Computed values

Compound  Space group  System  Method  Remark  Result
Ni3Pt4CoSi8  Pm  -  r²SCAN  -  density of states within about 0.4 eV of the Fermi level 0.242 states/eV per atom
SnAuNiSb  P3m1  Ga substituting for Sn, on 1 of 9 sublattice sites  PBEsol  -  substitution energy 0.06 eV
Fr2AsOF5(1 0 0)  I4mm  thickness t = 9.5 Å  SCAN  doubtful: it includes the strain energy of another functional's geometry  surface energy 0.16 J/m2
Ru6Ti5As  Immm  -  HSE06  -  calculated band gap 0.00 eV
SnPdRhHf  F-43m  neutral vacant Sn site, calculated in a cell of 32 atoms  PBEsol  -  density of states within about 0.4 eV of the Fermi level 0.572 states/eV per atom
Cd4ZnHgS3Te3  Cm  -  PET-OMAD-S (machine-learned potential)  -  volume 28.1 Å³/atom
Bi6PbPtI12  R-3  Br substituting for I (3-fold site), on 1 of 24 sublattice sites  rVV10  -  calculated widest gap near the Fermi level 0.988 eV; calculated gap between filled and empty levels 0.988 eV
RhAgCs2F6  Fm-3m  -  PBEsol  -  lowest optical phonon at the zone centre (negative if imaginary) 67.12 cm⁻¹
Mg2SiTe4  I-42m  As substituting for Te, on 1 of 20 sublattice sites  PBEsol  -  substitution energy 1.29 eV
3R-CuYO2(10-10)  -  thickness t = 7.1 Å  TASK  -  work function 4.35 eV
CoRu4Hf5(1 0 1)  P4/mmm  thickness t = 9.4 Å  MGGAC  -  work function 3.58 eV
Mo4TaCN4  P3m1  neutral Ta antisite on the Mo site (site 1 of 4), vs. pure elements, 40 atoms/cell  LDA  doubtful: it includes the strain energy of another functional's geometry  formation energy -1.91 eV